Computed values

cubic MgO in Fm-3m, No. 225, Pb on the Mg site, N<sub>defect</sub> = 1e20 cm^-3, charge state +2, free-carrier scattering omitted by r2SCAN + T-matrix and Boltzmann transport (remark: this method missed its lab check on dopants that give free carriers; the defect's scattering is probably a little low) => relative reduction in κ<sub>ph</sub> (300 K) 36 %, increase in inverse thermal conductivity at 300 K 11 m K/kW
cubic In<sub>2</sub>O<sub>3</sub>, Se on the O site, defect charge +4, off-center Se resembling an interstitial next to a vacancy, scattering by free carriers excluded, 1e20 defects per cm³ by r2SCAN + T-matrix and Boltzmann transport (remark: this method missed its lab check on dopants that give free carriers; the defect's scattering is probably a little low) => relative reduction in κ<sub>ph</sub> (300 K) 44 %, increase in inverse thermal conductivity at 300 K 59 m K/kW
ZnInGaO4 in R3m, Sb on Zn's site, ordered model, charge +2, 1 unpaired electron, no free-carrier scattering, 1e20 defects/cm³, averaged over directions by r2SCAN + T-matrix and Boltzmann transport (remark: this method missed its lab check on dopants that give free carriers; the defect's scattering is probably a little low; leaves out scattering by the defect's spin or reorientation; the real, disordered material conducts heat much less well; probably a little high, from the phonon mesh) => relative reduction in κ<sub>ph</sub> (300 K) 48 %, increase in inverse thermal conductivity at 300 K 38 m K/kW
zinc-blende BP in F-43m, No. 216, H on the P site, charge state -1, 1 unpaired electron, off-center H, free-carrier scattering neglected, defect concentration 1×10²⁰ cm⁻³ by r2SCAN + T-matrix and Boltzmann transport (remark: this method missed its lab check on dopants that give free carriers; leaves out scattering by the defect's spin or reorientation) => relative reduction in κ<sub>ph</sub> (300 K) 66 %, increase in inverse thermal conductivity at 300 K 4.1 m K/kW